Simulation summary

Within r2SCAN with half a core hole, an O atom (neighbours Ga at 1.86 Å (which has 4 O), Ga at 2.01 Å (5 O), Zn at 2.07 Å (4 O), Zn at 2.37 Å (4 O)) in a-GaZnO (Ga:Zn = 1:2) (melt-quench model no. 3, without defects, 1 eV smearing, energy calibration from the experimental ZnO peak position) (remark: not checked against measurements; a learned potential made the glass) is found to have a σ_peak (O K-edge absorption, 1st of 2 peaks) of 1.54 Mb and a maximum cross-section σ_max of O K-edge absorption peak 2 of 2 of 0.79 Mb.

Within LAK with a full core hole on r2SCAN geometries, an O atom (neighbours Ga at 1.80 Å (which has 4 O), Ga at 2.04 Å (5 O), In at 2.14 Å (6 O)) in non-crystalline In–Ga–Zn oxide with [In]:[Ga]:[Zn] = 1:4:1 (melt-quench model no. 1, without defects, 1 eV smearing, energy calibration from the experimental ZnO peak position) (remark: not checked against measurements; a learned potential made the glass) is found to have a σ_peak (O K-edge absorption, 1st of 5 peaks) of 1.10 Mb, a maximum cross-section σ_max of O K-edge absorption peak 2 of 5 of 0.68 Mb, an O K-edge XANES intensity at the top of peak 3 of 5 (as a cross section) of 0.58 Mb, a peak absorption cross section σ_peak at the oxygen K edge (4th peak out of 5) of 0.49 Mb and a peak absorption cross section σ_peak at the oxygen K edge (5th peak out of 5) of 0.40 Mb.

An O atom (neighbours Ga at 1.86 Å (which has 4 O), Zn at 2.05 Å (4 O), In at 2.18 Å (6 O), In at 2.36 Å (6 O); 2.58 Å from the defect) at an O vacancy (charge 0; the missing O was bonded to 1 In, 2 Ga and 1 Zn; nearest metals In at 1.2 Å, Ga at 1.7 Å, Ga at 2.3 Å, Zn at 2.6 Å and In at 3.6 Å) in InGaZnO4 quenched into the amorphous state at 270 K ps⁻¹ (spectrum broadened by 1 eV, photon energies calibrated using the experimental ZnO peak) was studied in r2SCAN with half a core hole (remark: not checked against measurements; a learned potential made the glass), where its σ_peak (O K-edge absorption, 1st of 3 peaks) equals 1.56 Mb, its maximum cross-section σ_max of O K-edge absorption peak 2 of 3 equals 0.93 Mb and its O K-edge XANES intensity at the top of peak 3 of 3 (as a cross section) equals 0.92 Mb.

An O atom (neighbours Zn at 1.96 Å (which has 4 O), Zn at 1.97 Å (3 O), Zn at 2.05 Å (4 O), Zn at 2.09 Å (4 O); 2.95 Å from the defect) at an O vacancy (charge 0; the missing O was bonded to 2 Ga and 1 Zn; nearest metals Ga at 1.6 Å, Ga at 1.8 Å, Zn at 2.5 Å, Zn at 3.0 Å and Zn at 3.4 Å) in a-GaZnO (Ga:Zn = 1:5) (spectrum broadened by 1 eV, photon energies calibrated using the experimental ZnO peak) was studied in r2SCAN with half a core hole (remark: not checked against measurements; a learned potential made the glass), where its σ_peak (O K-edge absorption, 1st of 2 peaks) equals 1.18 Mb and its maximum cross-section σ_max of O K-edge absorption peak 2 of 2 equals 0.65 Mb.